BEEF-vdW run on Cr3CN [No. 63] finished: formation energy from the elements = -0.22 eV/atom
DFT (r2SCAN) run on AlHf3C [No. 63] finished: formation energy from the elements = -0.71 eV/atom
r2SCAN+rVV10 run on γ-cupric molybdate (remark: doubtful: it includes the strain energy of another functional's geometry) finished: formation energy from the elements = -1.65 eV/atom
vdW-DF-C09 run on InCu5 [No. 65] (remark: doubtful: it includes the strain energy of another functional's geometry) finished: formation energy from the elements = 0.06 eV/atom